We ran transition-state theory on rev-vdW-DF2//r²SCAN+rVV10 on the reaction O-H* + HfCl4 → O-HfCl3* + HCl at a full inhibitor layer of 3-hexyne (bound by hexyne + H* → C6H11*; 3.1 per nm²) on H/O/TiN(111) with a full O layer on the next-layer N sites and an H:O ratio of 1:3, H sitting on O (1.62 nm² slab cell, gas phase at 10 Pa) (remark: not checked against measurements; from a constrained structure, not a true saddle; the true top may be higher; with estimated vibrations) and found that its E$_a$(from adsorbed state, 250 °C) in the Arrhenius rate law is 1.64 eV, its log10(k/s⁻¹) from the adsorbed state at 250 °C is -4.9 and its log10 of the reaction probability per surface collision at 250 °C is -18.8.

When the reaction C7H15F3NSi* → CH2* + C6H13F3NSi* at a full inhibitor layer of (dimethylamino)dimethyl(3,3,3-trifluoropropyl)silane (bound by SiMe2(C2H4CF3)(NMe2) → SiC7H15NF3* + ½ H2; 1.9 per nm²) on pristine Ru(0001) (cell footprint 1.57 nm²) is calculated with r²SCAN+rVV10, the atoms-in-molecules (AIM) charge of the reacting Ru atom at the transition state is 0.11 e, the atoms-in-molecules (AIM) charge of the reacting Si atom at the transition state is 2.71 e, the atoms-in-molecules (AIM) charge of the reacting C atom at the transition state is -0.99 e and the atoms-in-molecules (AIM) charge of the reacting N atom at the transition state is -1.40 e.

We ran transition-state theory on HSE06-D3(BJ)//r²SCAN+rVV10 on the reaction O-H* + Cu(dmap)2 → O-Cu(dmap)* + Hdmap (Cu(dmap)2 = bis(1-dimethylamino-2-propoxo)copper) at a full inhibitor layer of (dimethylamino)trimethylsilane (bound by SiMe3(NMe2) + H* → SiC3H9* + C2H7N; 2.8 per nm²), less one molecule per cell, on non-crystalline SiO$_2$ with 4.1 surface OH groups per square nanometer (1.45 nm² slab cell, gas phase at 10 Pa) (remark: not checked against measurements; an unconfirmed saddle; one patch of a glass that a learned potential made; the slab has a lower form; with estimated vibrations) and found that its log10 of the net turnover frequency in s⁻¹ at 150 °C, neglecting competing reactions is -1.9, its log10 of the net turnover frequency in s⁻¹ at 250 °C, neglecting competing reactions is -2.2 and its log10 of the net turnover frequency in s⁻¹ at 350 °C, neglecting competing reactions is -2.3.

We ran transition-state theory on optB88-vdW//r²SCAN+rVV10 on WF6 adsorbed on a full inhibitor layer of butanethiol (bound by BuSH → C4H9S* + ½ H2; 6.1 per nm²), less one molecule per cell, on pristine W(110) (cell footprint 1.48 nm²) (remark: not checked against measurements; the inhibitors move aside, over an unknown barrier; the reference layer relaxed to a lower form; with estimated vibrations) and found that its Arrhenius E$_a$ for molecular desorption at 400 °C is 1.68 eV, its base-10 logarithm of the rate constant for desorption of the intact molecule in s⁻¹ at 250 °C is 1.5, its base-10 logarithm of the rate constant for desorption of the intact molecule in s⁻¹ at 400 °C is 5.1 and its base-10 logarithm of the rate constant for desorption of the intact molecule in s⁻¹ at 550 °C is 7.4.

When the reaction Ru(EtCp)* + H2 → RuH(EtCp)* + H* (with that H on an atom that held the fragment) on amorphous Ta$_2$O$_5$ surface with an OH density of 4.7 nm⁻² and chemisorbed O-Ru(EtCp)* formed when Ru(EtCp)(dmpd) reacts at O-H* and releases Hdmpd (cell footprint 1.27 nm²) is calculated with HSE06-D3(BJ)//r²SCAN+rVV10 (remark: not checked against measurements; one patch of a glass that a learned potential made; the precursor's own reaction is doubtful; the slab has a lower form), the E$_{TS}$ − E(separated reactants) is 0.70 eV and the reaction energy to the adsorbed products, relative to the separated reactants is 0.09 eV.

When the reaction N-H* + RuCp2 → N-Ru(C5H5)* + CpH (RuCp2 = bis(cyclopentadienyl)ruthenium) on β-Si3N4(0001) with 6.0 Cl and 6.0 NH per nm² (1.50 nm² cell, gas at 10 Pa) is calculated with transition-state theory on rev-vdW-DF2//r²SCAN+rVV10 (remark: this method missed its lab check on sticking probabilities; a higher saddle may lie on the way), the E$_a$(from adsorbed state, 250 °C) in the Arrhenius rate law is 4.56 eV, the log10(k/s⁻¹) from the adsorbed state at 250 °C is -31.3 and the log10 of the reaction probability per surface collision at 250 °C is -44.8.

When diethylzinc adsorbed on a full inhibitor layer of (dimethylamino)trimethylsilane (bound by SiMe3(NMe2) + H* → SiC3H9* + C2H7N; 2.5 per nm²), less one molecule per cell, on non-crystalline HfO$_2$ with 6.7 surface OH groups per square nanometer (cell footprint 1.19 nm²) is calculated with r²SCAN+rVV10 (remark: not checked against measurements; one patch of a glass that a learned potential made), the energy change on adsorption of the intact molecule (negative if bound) is -0.98 eV.

We ran transition-state theory on r²SCAN+rVV10 on HfCl4 adsorbed on a full inhibitor layer of phenylphosphonic acid (bound by PhPO3H2 → PC6H6O3* + ½ H2; 4.7 per nm²) on pristine Cu(111) (cell footprint 1.48 nm²) (remark: not checked against measurements; with estimated vibrations) and found that its base-10 logarithm of the rate constant for desorption of the intact molecule in s⁻¹ at 150 °C is 12.6.

When the reaction Ru(tmm)(CO)3 → Ru(tmm)(CO)3* (between the inhibitors; Ru(tmm)(CO)3 = tricarbonyl(trimethylenemethane)ruthenium) at a full inhibitor layer of bis(dimethylamino)dimethylsilane (bound by SiMe2(NMe2)2 → SiC6H17N2* + ½ H2; 2.0 per nm²) on pristine Mo(110) (1.54 nm² slab cell, gas phase at 10 Pa) is calculated with transition-state theory on optB88-vdW//r²SCAN+rVV10 (remark: not checked against measurements; from a constrained structure, not a true saddle; the inhibitors move aside, over an unknown barrier; the top may be a constrained point on the way into the layer; with estimated vibrations), the log10(k/s⁻¹) from the adsorbed state at 250 °C is 11.2.

We ran HSE06-D3(BJ)//r²SCAN+rVV10 on the reaction O-H* + Mo(PhEt)2 → O-Mo(PhEt)(PhEt·H)* (Mo(PhEt)2 = bis(ethylbenzene)molybdenum) on amorphous WO$_3$ with an OH density of 4.1 nm⁻², as a model of native W oxide (cell footprint 1.46 nm²) (remark: r2SCAN+rVV10 missed its lab check on barriers; a lower path may exist; a spin crossing wasn't calculated; its electronic state is in doubt; one patch of a glass that a learned potential made; the path was followed in a higher electronic state) and found that its E$_{TS}$ − E(separated reactants) is -0.76 eV.

When the reaction [C4H7O]* + Hf(NMe2)4 → NMe2* + [C4H7O]Hf(NMe2)3* (Hf(NMe2)4 = tetrakis(dimethylamido)hafnium) at a full inhibitor layer of butanal (bound by butanal → C4H7O* + ½ H2; 6.1 per nm²) on bare Co(0001) (1.47 nm² cell, gas at 10 Pa) is calculated with transition-state theory on r²SCAN+rVV10 (remark: not checked against measurements; from a constrained structure, not a true saddle; the final products' energy is unknown; with estimated vibrations), the log10 of the net turnover frequency in s⁻¹ at 150 °C, neglecting competing reactions is -80.8, the log10 of the net turnover frequency in s⁻¹ at 250 °C, neglecting competing reactions is -66.4 and the log10 of the net turnover frequency in s⁻¹ at 350 °C, neglecting competing reactions is -56.6.

We ran transition-state theory on optB88-vdW//r²SCAN+rVV10 on the reaction [C6H6N]* + WOCl4 → Cl* + [C6H6N]WOCl3 at a full inhibitor layer of aniline (bound by aniline + OH* → C6H6N* + H2O; 4.5 per nm²) on non-crystalline Al$_2$O$_3$ with 7.2 surface OH groups per square nanometer (1.11 nm² slab cell, gas phase at 10 Pa) (remark: not checked against measurements; from a constrained structure, not a true saddle; one patch of a glass that a learned potential made; the constraint may raise the top; the slab has a lower form; with estimated vibrations) and found that its log10 of the net turnover frequency in s⁻¹ at 250 °C, neglecting competing reactions is -17.7, its log10 of the net turnover frequency in s⁻¹ at 400 °C, neglecting competing reactions is -13.8 and its log10 of the net turnover frequency in s⁻¹ at 550 °C, neglecting competing reactions is -11.3.

When the reaction Ru(cymene)(chd) → Ru(cymene)* + chd (Ru(cymene)(chd) = (1,3-cyclohexadiene)(p-cymene)ruthenium) on wz-CoO(0001) with 5.7 bridging OH nm⁻², as a model of the native oxide on cobalt (1.40 nm² slab cell, gas phase at 10 Pa) is calculated with transition-state theory on r²SCAN+rVV10 (remark: this method missed its lab check on sticking probabilities; a higher saddle may lie on the way; a lower path may exist; the saddle covers only part of the step; with estimated vibrations), the log10 of the net turnover frequency in s⁻¹ at 150 °C, neglecting competing reactions is -8.9, the log10 of the net turnover frequency in s⁻¹ at 250 °C, neglecting competing reactions is -7.3, the log10 of the net turnover frequency in s⁻¹ at 350 °C, neglecting competing reactions is -6.3 and the log10 of the net turnover frequency in s⁻¹ at 450 °C, neglecting competing reactions is -5.5.

We ran transition-state theory on r²SCAN+rVV10 on the reaction MoOCl(μ-O)* + H2 → MoHO(μ-O)* + HCl on Si(100)-(2×1), with one H on each dimer atom, carrying the product of Si-H* + MoO2Cl2 → Si-MoO2Cl* + HCl (with one of its O inserted into a bond of the surface) (1.18 nm² slab cell, gas phase at 10 Pa) (remark: not checked against measurements; the precursor's own reaction is doubtful) and found that its Arrhenius activation energy for desorption of the gaseous product at 250 °C is 0.49 eV, its log10 of the pre-exponential factor for product desorption in s⁻¹ at 250 °C is 16.2 and its decadic logarithm of the rate constant for release of the gaseous product from the surface in s⁻¹ at 250 °C is 11.5.

When the reaction O-H* + HfCp(NMe2)3 → O-Hf(NMe2)3* + CpH (with further changes of bonds; HfCp(NMe2)3 = (cyclopentadienyl)tris(dimethylamido)hafnium) on rutile SnO$_2$(110), hydroxylated (terminal OH: 4.7 nm⁻², bridging OH: 4.7 nm⁻²) (cell footprint 1.29 nm²) is calculated with r²SCAN+rVV10 (remark: not checked against measurements; sensitive to the slab's thickness; the gaseous product is hardly bound there), the reaction energy to the adsorbed products, relative to the separated reactants is 0.06 eV.

We ran transition-state theory on rev-vdW-DF2//r²SCAN+rVV10 on HfCl4 adsorbed on a full inhibitor layer of pyridine (bound by pyridine → pyridine*; 1.9 per nm²) on model Ru native oxide: disordered RuO$_2$ overlayer on Ru(0001), 3.8 OH per nm² (cell footprint 1.57 nm²) (remark: not checked against measurements; its electronic state is in doubt; one patch of a glass that a learned potential made; the reference layer relaxed to a lower form; with estimated vibrations) and found that its Arrhenius E$_a$ for molecular desorption at 250 °C is 2.41 eV, its base-10 logarithm of the rate constant for desorption of the intact molecule in s⁻¹ at 150 °C is -10.0, its base-10 logarithm of the rate constant for desorption of the intact molecule in s⁻¹ at 250 °C is -4.5 and its base-10 logarithm of the rate constant for desorption of the intact molecule in s⁻¹ at 350 °C is -0.8.

When the initial uptake of SiCl4 with no inhibitor on bare Si0.5Ge0.5(100), with buckled dimers (p(2×2)) versus amorphous SiO2 with 4.1 OH per nm² (partial pressure of the precursor: 10 Pa) is calculated with transition-state theory on HSE06-D3(BJ)//r²SCAN+rVV10 (no better than guessing on published processes) (remark: r2SCAN+rVV10 missed its lab check on sticking probabilities; first steps on ideal surfaces, not a film's selectivity; one patch of a glass that a learned potential made; the limits are for a further step that takes 1 s or no time; the reference surface relaxed to a lower form; the slab has a lower form; this approach missed its lab check on selectivity; uptake on bare SiGe is rough), the upper limit of log10(uptake rate on bare SiGe / uptake rate on SiO$_2$) at 600 °C is 5.0.

When the reaction Ge-H* + PH2(tBu) → Ge-tBu* + PH3 (PH2(tBu) = (tert-butyl)phosphine) on Ge(100)-(2×1):H with one H per dimer atom (cell footprint 1.28 nm²) is calculated with r²SCAN+rVV10 (remark: this method missed its lab check on barriers; from a constrained structure, not a true saddle), the activation barrier relative to the adsorbed state is 2.07 eV and the E$_{TS}$ − E(separated reactants) is 1.73 eV.

When the reaction [C6H6N]* + HfCl4 → Cl* + [C6H6N]HfCl3 at a full inhibitor layer of aniline (bound by aniline + OH* → C6H6N* + H2O; 3.3 per nm²), less one molecule per cell, on (0001)-oriented hexagonal La$_2$O$_3$ with a hydroxyl-terminated surface carrying 10.0 OH sites per nm² (1.20 nm² slab cell, gas phase at 10 Pa) is calculated with transition-state theory on r²SCAN+rVV10 (remark: not checked against measurements; from a constrained structure, not a true saddle; in the adsorbed product the ligand only bridges to the surface; the constraint may raise the top; the products lie above the transition state; the slab has a lower form; the surface has many forms, and lower ones may exist; with estimated vibrations), the log10 of the net turnover frequency in s⁻¹ at 150 °C, neglecting competing reactions is 4.1, the log10 of the net turnover frequency in s⁻¹ at 250 °C, neglecting competing reactions is 4.1 and the log10 of the net turnover frequency in s⁻¹ at 350 °C, neglecting competing reactions is 4.1.

When MoO2Cl2 adsorbed on a full inhibitor layer of (dimethylamino)trimethylsilane (bound by SiMe3(NMe2) + H* → SiC3H9* + C2H7N; 3.3 per nm²), less one molecule per cell, on Si$_{0.5}$Ge$_{0.5}$(100) surface with each dimer's Si bearing OH and its Ge bearing H, on alternate sides of the dimer row (1.22 nm² slab cell, gas phase at 10 Pa) is calculated with transition-state theory on HSE06-D3(BJ)//r²SCAN+rVV10 (remark: not checked against measurements; one random arrangement of the alloy; with estimated vibrations), the log10(θ) at adsorption-desorption equilibrium for the intact molecule, 400 °C, reactions ignored is -6.8.

We ran transition-state theory on r²SCAN+rVV10 on the reaction MoO2(acac)* + H2 → MoHO(OH)(acac)* on amorphous TiO$_2$ with 4.1 OH per nm² after the reaction O-H* + MoO$_2$(acac)2 → O-MoO$_2$(acac)* + Hacac (1.46 nm² slab cell, gas phase at 10 Pa) (remark: not checked against measurements; one patch of a glass that a learned potential made; the precursor's own reaction is doubtful; with estimated vibrations) and found that its log10 of the attempt frequency for reaction from the adsorbed state in s⁻¹ at 250 °C is 11.8 and its log10(k/s⁻¹) from the adsorbed state at 250 °C is -6.0.

We ran transition-state theory on r²SCAN+rVV10 on bis(ethylcyclopentadienyl)ruthenium adsorbed on a full inhibitor layer of (dimethylamino)trimethylsilane (bound by SiMe3(NMe2) → SiC5H14N* + ½ H2; 0.9 per nm²) on bare NiSi(010), in the setting Pnma, whose b is the shortest axis (1.13 nm² cell) (remark: not checked against measurements; the slab has a lower form; with estimated vibrations) and found that its Arrhenius E$_a$ for molecular desorption at 250 °C is 1.05 eV, its log10(ν$_{des}$ / s⁻¹) for desorption of the intact molecule at 250 °C is 18.2, its base-10 logarithm of the rate constant for desorption of the intact molecule in s⁻¹ at 150 °C is 5.7, its base-10 logarithm of the rate constant for desorption of the intact molecule in s⁻¹ at 250 °C is 8.1 and its base-10 logarithm of the rate constant for desorption of the intact molecule in s⁻¹ at 350 °C is 9.7.